Within r²SCAN+rVV10, the (011) surface of Y6IrI10 (space group P-1) (ending in I over I (out of YI), I, Y (out of YI), Y and Y, from the bulk band edges) is found to have a VBM depth below vacuum of 4.09 eV.

Within DFT-HSE06, the (101) surface plane of Ba2HfS4 (space group I4/mmm, #139) (terminated by half a layer of S, with Ba beneath, from the bulk band edges) is found to have a VBM depth below vacuum of 5.23 eV.

Within DFT-r2SCAN, the (100) surface plane of LaCrSe3 (space group Pnma, #62) (Se-terminated, with La beneath, from the bulk band edges) is found to have a VBM depth below vacuum of 5.14 eV.

Within DFT-HSE06, the (010) surface of Ba2YInTe5 (space group Cmc21) (ending in Te over Te, from the bulk band edges) is found to have a VBM depth below vacuum of 5.78 eV.

The (010) surface plane of rooseveltite (BiAsO4) (terminated by half a layer of O, with O, BiO, As, O, O, As, BiO, O, 2 O and O beneath, from the bulk band edges) was studied in DFT-r2SCAN, where its VBM depth below vacuum equals 8.00 eV.

The (010) surface of FeVMoO7 (space group P-1) (ending in O over FeO4, from the bulk band edges) was studied in r²SCAN+U, where its VBM depth below vacuum equals 7.83 eV.

The (110) surface plane of Rb8ZrMo6O24 (space group C2/m, #12) (O-terminated, with Rb and 2 O beneath, from the bulk band edges) was studied in DFT-r2SCAN, where its VBM depth below vacuum equals 6.90 eV.

The (100) surface plane of K2NaTlF6 (space group Fm-3m, #225) (terminated by half a layer of K2F2, with NaTlF4 beneath, from the bulk band edges) was studied in DFT-HSE06, where its VBM depth below vacuum equals 8.24 eV.